First-principles data

Crystal, Symmetry, Case, Functional, Remark, Result
RhAl, Pm-3m, "randomly distributed substitutional F on Rh sites, concentration 12% on the rhodium sublattice, 6.1 per 100 sites overall", r2SCAN on PBEsol geometries, many defects may have changed form on relaxing, density of states at the Fermi level 0.20 states/(eV atom)
amorphous-phase Ir35Ti65, -, melted and then quenched, r2SCAN on PBEsol geometries, a learned potential made the glass, density of states at the Fermi level 0.95 states/(eV atom)
Ag, Fm-3m, "unsupported 0.71-nm-thick nanosheet with (111) faces, made, slab of 3 atomic layers, ordered O adlayer (6.9 atoms/nm²) on the top surface", RPBE on rescaled r2SCAN geometries, -, density of states at the Fermi level (per atom of the conductor) 0.555 states/(eV atom)
NiSi, Pnma, "randomly distributed substitutional Mg on Si sites, concentration 24% on the silicon sublattice, 12.0 per 100 sites overall", LDA on PBEsol geometries, "a cell changed shape, which a film might not allow", density of states at the Fermi level 0.32 states/(eV atom)
NbSi2, P6222, "free-standing 0.82 nm diameter [10-10] nanowire, 30 atoms per repeat, as Nb10Si20", r2SCAN meta-GGA, "magnetic here, unlike the bulk, perhaps spuriously; its moments gain little, and may vanish with more k-points", density of states at the Fermi level 0.483 states/(eV atom)
Ni2Al3, P-3m1, "free-standing 1.8 nm thick (10-10) film, 16 atomic layers, both faces Al-terminated", RPBE on rescaled r2SCAN geometries, -, density of states at the Fermi level 0.278 states/(eV atom)
amorphous-phase Mo60Si15O25, -, melted and then quenched, r2SCAN on PBEsol geometries, a learned potential made the glass, density of states at the Fermi level 0.48 states/(eV atom)
Al3Sc, Pm-3m, "randomly distributed substitutional Ta on Sc sites, concentration 48% on the scandium sublattice, 12.0 per 100 sites overall", DFT (PBEsol), -, density of states at the Fermi level 0.45 states/(eV atom)
Au, Fm-3m, "unsupported 1.19-nm-thick nanosheet with (111) faces, made, slab of 5 atomic layers, ordered Cl adlayer (6.8 atoms/nm²) on the top surface", PBEsol on rescaled r2SCAN geometries, -, density of states at the Fermi level (per atom of the conductor) 0.397 states/(eV atom)
PdSi, Pnma, "suspended 0.86 nm diameter [001]-oriented nanowire, 24 atoms per unit cell, composition Pd12Si12", r2SCAN meta-GGA, partly reconstructed from the ideal cut, density of states at the Fermi level 0.299 states/(eV atom)
amorphous-phase Ti36Si54C10, -, melted and then quenched, r2SCAN on PBEsol geometries, some light atoms bonded to each other; a learned potential made the glass, density of states at the Fermi level 0.46 states/(eV atom)
PtAl2, Fm-3m, "free-standing 1.46 nm diameter [110] nanowire, 41 atoms per repeat, as Al27Pt14", PBEsol on rescaled r2SCAN geometries, -, density of states at the Fermi level 0.283 states/(eV atom)
Ni, Fm-3m, "free-standing 1.1 nm thick (110) film, 9 atomic layers", r2SCAN on rescaled PBEsol geometries, -, density of states at the Fermi level 1.01 states/(eV atom)
CuAl2, I4/mcm, "unsupported 1.12-nm-thick nanosheet with (101) faces, made, 18-atomic-layer slab, Al-terminated on both sides, unrelaxed spacing of 0.34 Å to the subsurface Cu layer, ordered F adlayer of 4.3 atoms/nm² on the top surface", PBEsol on rescaled r2SCAN geometries, -, density of states at the Fermi level (per atom of the conductor) 0.321 states/(eV atom)
TaSi2, P6222, "free-standing 0.87 nm diameter [0001] nanowire, 27 atoms per repeat, as Ta9Si18", PBEsol on rescaled r2SCAN geometries, partly reconstructed from the ideal cut, density of states at the Fermi level 0.521 states/(eV atom)
amorphous-phase Ru72Ta18C10, -, melted and then quenched, r2SCAN on PBEsol geometries, a learned potential made the glass, density of states at the Fermi level 0.76 states/(eV atom)